DFT results

intermetallic Zr<sub>4</sub>FeNi in #97 / r2SCAN / largest site-resolved magnetic moment: 1.69 Bohr magnetons / μ_0M_s: 0.00 T / abs((N_↑ − N_↓)/(N_↑ + N_↓)) at E<sub>F</sub>: 0.0 %
ordered FeSe<sub>0.5</sub>S<sub>1.5</sub> in #6 / HSE06 / theoretical energy gap: 1.9 eV
CsMnCl4 in R-3 / r2SCAN+U / largest site-resolved magnetic moment: 3.77 Bohr magnetons / μ_0M_s: 0.26 T / E(lowest non-FM order) − E(FM): 19 meV per magnetic atom
Na6MgSe3S in P63mc, gap: HSE06, wavelength: 589, thickness: 500 / r2SCAN+rVV10 with independent particles and HSE06's gap, at long wavelengths / index of refraction n(λ → ∞) at the independent-particle level: 1.96 / static birefringence Δn (IPA): 0.015
AcCl<sub>2</sub>F in #12 / optB86b-vdW / formation enthalpy: -3.3 eV atom⁻¹
V<sub>4</sub>MoGaC<sub>4</sub> (vanadium molybdenum gallium carbide) in #187, spin-restricted / r2SCAN / crystal density: 6.66 g/cm³ / cohesive energy E<sub>c</sub>: 6.27 eV atom⁻¹ / electronic density of states at the Fermi level N(E<sub>F</sub>): 0.355 per eV per atom
TaMoSe<sub>4</sub> (tantalum molybdenum selenide) in #6 / r2SCAN+rVV10 / average volume per atom: 21 Å³/atom
intermetallic TiCo<sub>2</sub>Pt in #123 / r2SCAN / largest site-resolved magnetic moment: 1.44 Bohr magnetons / μ_0M_s: 0.42 T / abs((N_↑ − N_↓)/(N_↑ + N_↓)) at E<sub>F</sub>: 90 %
Ca2AlCrO5 in Ima2 / r2SCAN+U / average volume per atom: 12 Å³/atom
Rb2Pt3Se4 in Fmmm / r2SCAN / magnetic moment: 0.0 μB/atom
NaSnF<sub>3</sub> (sodium tin fluoride) in #186 / r2SCAN / formation enthalpy: -2.6 eV atom⁻¹
intermetallic Ba<sub>2</sub>Pd<sub>4</sub>GaSn in #25 / PBEsol / average volume per atom: 24 Å³/atom